Compound & Space group & Case & Theory & Remark & Result \\
\hline
Ti$_{6}$VSb$_{2}$ & P$\bar{6}$2m & neutral interstitial nitrogen atom ($\mathrm{N_{i}}$), 27-atom cell & LDA & - & density of states within about 0.4 eV of the Fermi level 1.017 states/eV per atom \\
TiTa2Mo5 & I4/mmm & neutral Mo vacancy (next to 8 Mo), 32-atom cell & r2SCAN & - & density of states within about 0.4 eV of the Fermi level 0.861 states/eV per atom \\
Ti$_{4}$Co$_{7}$Ge$_{6}$ & Im$\bar{3}$m & arsenic substitutional on cobalt ($\mathrm{As_{Co}}$) (6-fold site), 1 in 14 & LDA & - & density of states within about 0.4 eV of the Fermi level 0.906 states/eV per atom; largest spin moment on one atom 0.003 μB \\
Pd3B & Pnma & Ag substituting for Pd (13-fold site), 1 in 24 & HSE06 & - & density of states within about 0.4 eV of the Fermi level 0.280 states/eV per atom \\
gamma′-TaCo$_{3}$ & - & gold substitutional on tantalum ($\mathrm{Au_{Ta}}$), 1 in 8 & r2SCAN & - & density of states within about 0.4 eV of the Fermi level 0.735 states/eV per atom; spin polarisation near the Fermi level -82.09 %; net spin moment of the cell 18.14 μB; largest spin moment on one atom 1.172 μB \\
Ti$_{3}$Cu$_{2}$Ga & P4/mmm & aluminum substitutional on gallium ($\mathrm{Al_{Ga}}$), 1 in 4 & LDA & - & density of states within about 0.4 eV of the Fermi level 1.045 states/eV per atom \\
ScRu2Ge2 & I4/mmm & - & LDA & - & density of states within about 0.4 eV of the Fermi level 0.557 states/eV per atom \\
δ′-dititanium nitride & - & arsenic substitutional on titanium ($\mathrm{As_{Ti}}$), 1 in 20 & HSE06 & - & density of states within about 0.4 eV of the Fermi level 0.330 states/eV per atom \\
Ca$_{2}$Pd$_{9}$Bi & P4/mmm & - & r²SCAN+SOC & - & density of states within about 0.4 eV of the Fermi level 0.614 states/eV per atom \\
YAlGe & I4/mmm & - & TM & - & density of states within about 0.4 eV of the Fermi level 0.425 states/eV per atom \\
ZrTi$_{5}$C$_{6}$ & P$\bar{3}$m1 & neutral titanium-site vacancy ($\mathrm{V_{Ti}}$) (site 3 of 3), 48-atom cell & r²SCAN+rVV10 & doubtful: the cell's symmetry or starting geometry may have kept it from a lower structure & density of states within about 0.4 eV of the Fermi level 0.225 states/eV per atom \\
LaPdCd & P31m & neutral Cd vacancy, 27-atom cell & r²SCAN+SOC & - & density of states within about 0.4 eV of the Fermi level 0.699 states/eV per atom \\